Calculated properties

compound & symmetry & case & theory & VBM depth below vacuum [eV] \\
\hline
half-Heusler NiScSb & - & (110) facet, 4.3 Å film & DFT-PBEsol & 3.89 \\
Al$_3$Ga$_2$As$_5$ & No. 8 & (11-20) facet, 6.0 Å film & SCAN & 5.47 \\